CePb2TaO6 in R3, No. 146 was studied in MS2 (remark: doubtful: it includes the strain energy of another functional's geometry), where its ΔE_f equals -2.4 eV/atom.
Within optB86b-vdW, SnSiO4 in P21, No. 4 (remark: doubtful: it includes the strain energy of another functional's geometry) is found to have a ΔE_f of -2.1 eV/atom.
AuHg3O2 in Pmma, No. 51 was studied in r²SCAN+rVV10 (remark: doubtful: it includes the strain energy of another functional's geometry), where its ΔE_f equals -0.1 eV/atom.
LiCrAsO4 in Pnma was studied in PBE+U, where its ΔE_f equals -2.0 eV/atom.
rock-salt SnSe in Fm-3m was studied in LDA, where its ΔE_f equals -0.5 eV/atom. Experimentally, SnSe (Pnma) has a formation enthalpy of -94.1 kJ/mol (298 K).
Within r2SCAN, Al4SeS3 in P-3m1, No. 164 (ordered, space group P-3m1, 0% unlike pairs) (remark: doubtful: it includes the strain energy of another functional's geometry) is found to have a ΔE_f of -1.0 eV/atom.
Within r²SCAN+rVV10, a sheet of Zn2SeTe (remark: doubtful: it includes the strain energy of another functional's geometry) is found to have a ΔE_f of -0.3 eV/atom.
Within PBE, Ba2LaCu3O6 in P4/mmm (remark: doubtful: it includes the strain energy of another functional's geometry) is found to have a ΔE_f of -1.9 eV/atom.
Within MACE-MPA-0 (machine-learned potential), PtCdInZn in P4mm, No. 99 is found to have a ΔE_f of -0.2 eV/atom.
Within PBEsol, Li2MgPb in P63/mmc, No. 194 is found to have a ΔE_f of -0.3 eV/atom.
Within PBE, Na3BiO4 in I-42m, No. 121 is found to have a ΔE_f of -1.3 eV/atom. In the lab, Na3BiO4 (P2/c) shows a formation enthalpy of -288 kcal/mol (298 K).
L12 Fe3Pd in Pm-3m, No. 221 was studied in revPBE, where its ΔE_f equals 0.0 eV/atom.